Calculated properties

In2ZnCu2S5 [Cm] by r²SCAN+rVV10 => formation energy -0.69 eV/atom